According to r2SCAN, a (010) slab of orthorhombic Sc₂WBiO₈ (Cmmm) (3.4 Å film) (remark: doubtful) has a work function of 5.70 eV.
At the HSE06 level, a (010) film of NbW (about 11 Å thick ({100} on the underlying cubic axes), with Re for the outermost W) shows a work function of 3.85 eV.
At the r2SCAN level, a (100) slab of monoclinic Pd₆Cu₂Ge (C2/m) (8.0 Å film) shows a work function of 4.57 eV.
According to r²SCAN+SOC, a (101̄0) slab of hexagonal Ca₃PdIn₃Ge₂ (P6̄2m) (12.6 Å film) has a work function of 3.22 eV.
According to SCAN, a (100) slab of orthorhombic K₂PdTe₂ (Immm) (12.0 Å film) has a work function of 3.43 eV.
According to PBEsol, a (111)-oriented film of YbTl₃ (about 8 Å thick) has a work function of 3.67 eV.
At the r2SCAN level, a (010)-oriented film of manganese tetraboride (MnB₄) (about 11 Å thick, with Al for the outermost B) (remark: doubtful) shows a work function of 3.99 eV.
According to HSE06, a (110) slab of tetragonal Mo₃Cr (P4/mmm) (8.7 Å film) has a work function of 4.67 eV.